Formula & Space group & Theory & Formation energy [eV/atom] \\
\hline
CaPb3Te4 & R-3m & r²SCAN+rVV10 & -0.83 \\
Y2SO6 & #19 & r2SCAN & -2.61 \\
CuPt-ordered Ga2AsP & - & r²SCAN+rVV10 & -0.47 \\
Ba3Pd2Hg3 & #63 & r2SCAN & -0.62 \\
LaNdTe3 & #62 & r²SCAN+rVV10 & -1.81 \\
TlCa4O5 & I4/m & r²SCAN+rVV10 & -2.74 \\
ZnAl2GeN4 & #121 & HSEsol & -0.97 \\
Ca3AlN3 & P63/m & r2SCAN & -1.14 \\